Hf2OsSi2 [C2/m] by r2SCAN => V/N 16.6 Å³ per atom
GaNdO4Sr [P21/c, monoclinic] by r2SCAN => V/N 14.2 Å³ per atom
Co3Pd2Ru [P4mm, tetragonal] by r2SCAN => V/N 12.9 Å³ per atom
Au3B2Hg2Pt10 [P31m, trigonal] by LDA => V/N 14.8 Å³ per atom